First-principles data

When gaseous GaF2(NH2) (name: amidodifluorogallium) is calculated with binary-encounter-Bethe (BEB) theory on Hartree-Fock orbitals with an ωB97M-V threshold (remark: not checked against measurements), the electron-impact TICS at 12 eV is 0.0962 Å², the electron-impact TICS at 15 eV is 0.370 Å², the electron-impact TICS at 20 eV is 1.27 Å², the electron-impact TICS at 30 eV is 3.29 Å², the electron-impact TICS at 50 eV is 5.45 Å² and the electron-impact TICS at 70 eV is 6.33 Å².
We ran DFT-PBEsol on Si randomly substituted for Rh in rhodium silicide (RhSi) [Pnma] (12.0 per 100 lattice sites, or 24% of the Rh sites) (remark: a cell changed shape, which a film might not allow) and found that its typical spacing from one rhodium atom to the closest other rhodium atom is 2.83 Å, its typical nearest-neighbor distance from Rh to Si is 2.36 Å and its typical spacing from one silicon atom to the closest other silicon atom is 2.48 Å.
When Si randomly substituted for W in tungsten (W) [Im-3m] (12.0 per 100 lattice sites, atoms at rest, averaged over directions) is calculated with PBEsol + Kubo-Greenwood (remark: not checked against measurements; spin-orbit coupling, which is left out, would probably raise it), the residual resistivity ρ0 is 117 μΩ-cm and the specific residual resistivity of the defects ρ0/c is 9.8 μΩ cm per % of sites.
When Ta(110) with one Ta atom 2.2 Å below the surface replaced by W is calculated with r2SCAN+rVV10 on rescaled rev-vdW-DF2 geometries (remark: the same calculation in rev-vdW-DF2 missed its lab check on pure metals), the substitution energy of W for Ta relative to bulk W and bulk Ta is -0.16 eV and the solute segregation energy (zero at the corresponding site 4.6 Å deep, negative where this site is more stable) is 0.05 eV.
When CH2F2 on unpassivated C54-TiSi2(001) (coverage 0.64 per nm², intact) is calculated with optB88-vdW (remark: the thin slab distorts; the surface is metastable, as it has a lower form), the shortest F_ads–Ti_surf bond distance is 2.26 Å.
When reacted HBr (split into Br (on Si) and H (on N)) on β-Si3N4 (0001) surface without adsorbates (coverage 0.67 per nm²) is calculated with r2SCAN on r2SCAN+rVV10 geometries (remark: the surface is metastable, as it has a lower form; other products may be lower), the adsorbate-induced vacuum level shift relative to the adsorbate-free surface is -0.03 eV.
When the etch step (*O)2SiF2 + HCl(g) → (*O)SiClF2 + *OH (HCl breaking the Si-O back bond) on α-quartz SiO2(0001) with 9.7 F per nm² (1.44 nm² cell) is calculated with RPBE//r2SCAN+rVV10 (remark: r2SCAN+rVV10 missed its lab check on barriers), the activation barrier relative to the adsorbed reactants is 1.58 eV, the ETS (relative to separated reactants) is 1.67 eV, the reverse activation barrier is 0.69 eV and the overall activation barrier ΔE‡ (largest uphill difference between any state and a subsequent one) is 1.67 eV.
When an O atom (bonded to 1 In and 2 Ga; 3.49 Å from the defect) at an O vacancy holding one H (charge -1; as H on metal; the missing O was bonded to 1 In and 2 Ga; nearest metals Ga at 1.7 Å, Ga at 1.8 Å, In at 2.5 Å, Ga at 3.4 Å and Zn at 3.4 Å) in a-InGaZnO4 (cooling rate 270 K/ps) is calculated with LAK on r2SCAN geometries (remark: such values missed their lab check; a learned potential made the glass; metals trap two of the electrons, and in HSE06 such forms are almost never as stable as charge +1; includes a lasting rearrangement of the glass), the ¹⁷O quadrupolar coupling constant C_Q is 5.83 MHz.